Calculated properties

| formula | case | method | remark | result |
|---|---|---|---|---|
| TaH(a) → Ta(a) + H(a) dissociation step on the Si-terminated TaSi₂(10-12) facet | - | harmonic transition-state theory on RPBE//rev-vdW-DF2 | - | base-10 logarithm of the per-site reverse rate constant in s⁻¹ at 300 °C and unit coverages 11.3 |
| the reaction MoOCl4* → MoOCl3* + Cl* on Mo(110) precovered with 5.3 O per nm² | 1.12 nm² cell | harmonic transition-state theory on r2SCAN+rVV10//rev-vdW-DF2 | the same calculation in rev-vdW-DF2 missed its lab check on clean surfaces' barriers; it may split as it lands; the layer rearranges into a higher form than its reference, and a lower one may exist | base-10 logarithm of the per-site reverse rate constant in s⁻¹ at 300 °C and unit coverages 4.8 |
| cleavage of bromine from surface-bound Al(CH₃)₂BrCl, with Al(CH₃)₂Cl and Br both staying adsorbed, on Al₃Ti(110) terminated by aluminum | - | harmonic transition-state theory on r2SCAN+rVV10//rev-vdW-DF2 | the same calculation in rev-vdW-DF2 missed its lab check on barriers; an adsorbate has partly split | base-10 logarithm of the per-site reverse rate constant in s⁻¹ at 300 °C and unit coverages 8.0 |
| reaction CHC* → CH* + C* on Al/Sc-terminated Al3Sc(111) precovered with 13.8 N per nm² | 1.16 nm² of surface per periodic cell | harmonic transition-state theory on r2SCAN+rVV10//rev-vdW-DF2 | the same calculation in rev-vdW-DF2 missed its lab check on clean surfaces' barriers; the surface itself rearranges; the layer rearranges into a higher form than its reference, and a lower one may exist; an adsorbed state may be short-lived; an adsorbed atom has sunk below the surface; the layer has a lower arrangement that the search missed; the barrier may be too high, as the path starts above the reactants' lowest state; counts from the reactant's rearranged layer; the top may be too high, as its layer is in a higher form than the reactant's; the layer is metastable | base-10 logarithm of the per-site reverse rate constant in s⁻¹ at 300 °C and unit coverages -5.7 |
| reaction Ru(tmm)(CO)3* → Ru(CH2C(CH)CH2)(CO)3* + H* on Ru/Si-terminated CsCl-type RuSi(110) | tmm: trimethylenemethane | harmonic transition-state theory on RPBE//rev-vdW-DF2 | the barrier may be too low, as DFT didn't follow the whole path | base-10 logarithm of the per-site reverse rate constant in s⁻¹ at 300 °C and unit coverages 2.9; log10 of the fraction of gas-phase collisions with the surface that lead to reaction at 300 °C -18.0 |
| the reaction Rh(cod)(Cp)* → Rh(cyclo[CH2CH2CHCHCH2CHCHCH])(Cp)* + H* on Rh(111) | cod: 1,5-cyclooctadiene | harmonic transition-state theory on r2SCAN+rVV10//rev-vdW-DF2 | the same calculation in rev-vdW-DF2 missed its lab check on barriers; a bond is so stretched that an adsorbate may be little more than its pieces; the slab's lower magnetic state isn't used | base-10 logarithm of the per-site reverse rate constant in s⁻¹ at 300 °C and unit coverages -10.5 |
| reaction cyclo[C(C)CCHC(CC)CHCH]* → CCHC(CC)CHCHCC* on Ru(0001) precovered with 9.8 O per nm² | 1.02 nm² of surface per periodic cell | harmonic transition-state theory on r2SCAN+rVV10//rev-vdW-DF2 | the same calculation in rev-vdW-DF2 missed its lab check on clean surfaces' barriers; the layer rearranges into a higher form than its reference, and a lower one may exist; an adsorbed state may be short-lived | log10(k_rev/s⁻¹) at 300 °C 5.6 |
| the reaction CHNH* → CH* + NH* on Si-terminated NbSi2(10-12) | - | harmonic transition-state theory on RPBE//rev-vdW-DF2 | the surface itself rearranges | base-10 logarithm of the per-site reverse rate constant in s⁻¹ at 300 °C and unit coverages -2.3 |
| the reaction Zn(iPr-amd)(C2H5)* → Zn(C2H5)* + iPr-amd* on Co(0001) | iPr-amd: N,N'-diisopropylacetamidinate | harmonic transition-state theory on RPBE//rev-vdW-DF2 | - | base-10 logarithm of the per-site reverse rate constant in s⁻¹ at 300 °C and unit coverages 2.2; log10 of the fraction of gas-phase collisions with the surface that lead to reaction at 300 °C -16.3 |
| reaction Ti(N(CH3)2)2Cl* + AlH(CH3)2Cl* → TiH(N(CH3)2)2Cl* + Al(CH3)2Cl* on Al-terminated γ-TiAl(110) | - | harmonic transition-state theory on optB88-vdW//rev-vdW-DF2 | the same calculation in rev-vdW-DF2 missed its lab check on barriers; the barrier may be far too high, as the path may not begin at the reactant's lowest pose | base-10 logarithm of the per-site reverse rate constant in s⁻¹ at 300 °C and unit coverages 2.2 |
| reaction C6H6* → cyclo[CCHCHCHCHCH]* + H* on Si-terminated tetragonal MoSi2(112) precovered with 16.9 Si per nm² | 1.24 nm² of surface per periodic cell | harmonic transition-state theory on RPBE//rev-vdW-DF2 | the surface itself rearranges; the layer rearranges into a lower form than its reference; the layer has a lower arrangement that the search missed; counts from the reactant's rearranged layer; the top may be too high, as its layer is in a higher form than the reactant's | base-10 logarithm of the per-site reverse rate constant in s⁻¹ at 300 °C and unit coverages -12.1 |
| reaction HCl* → Cl* + H* on Al/Ni-terminated NiAl(110) precovered with 8.5 O per nm² | 0.94 nm² of surface per periodic cell | harmonic transition-state theory on rev-vdW-DF2 | this method missed its lab check on clean surfaces' barriers; the surface itself rearranges; the layer rearranges into a higher form than its reference, and a lower one may exist; the barrier may be too high, as the path starts above the reactants' lowest state | base-10 logarithm of the per-site reverse rate constant in s⁻¹ at 300 °C and unit coverages 3.3 |